[HSE] CaTiN2 (space group Pmmn): calculated band-gap energy = 1.8 eV
[r²SCAN] c-BN, -1.2% [001] uniaxial strain: mass density = 3.521 g/cm3, nearest-neighbor distance averaged over all atoms = 1.561 angstrom, minimum distance from B to its nearest neighbors = 1.561 angstrom, longest B–neighbour distance in the first coordination sphere = 1.561 angstrom, mean ε_trans = 0.222 % [measured: unstrained BN (zincblende, F-43m): density 3.45 g/cm³ (298 K)]